We ran r2SCAN + Landauer transport on the C54 TiSi2(001) / 7 atomic planes of N-terminated rock-salt TaN(111) / C54 TiSi2(001) junction (listed from the bottom up, matched at 3:7:3 surface cells, strained by up to 0.4%, each crystal's close-packed rows turned from the last one's by 18° then 18°, with a the shortest axis and c the longest) (remark: this method missed its lab check on sharp joins of pure metals; an idealized interface; a layer is distorted or partly rebuilt) and found that its resistance-area product is 6.88 fΩ m², its ⟨R⟩, average electron reflection probability is 78.8 % and its areal Landauer conductance is 0.1145 ×10¹⁵ S/m².